Computed values

Ni5Zn4 (I4/mmm) by r2SCAN meta-GGA -> CIE L* 82, CIELAB a* 2, color parameter b* 8, chroma (C*_ab) 8
Pt7SnP2 (I4/mmm) by r2SCAN meta-GGA -> CIE L* 79, CIELAB a* 1, color parameter b* 4, chroma (C*_ab) 4
SrNi6Zn6 (Immm) by r2SCAN meta-GGA -> CIE L* 81, CIELAB a* 1, color parameter b* 8, chroma (C*_ab) 8
Ca2IrPt3Al4 (P-4m2) by r2SCAN meta-GGA -> CIE L* 82, CIELAB a* 1, color parameter b* 2, chroma (C*_ab) 2